Computed values

Calculations on Ga3PAs2 (Cc) (+2.25% biaxial strain in the (010) plane) with LDA yield a calculated minimum direct band gap of 0.441 eV.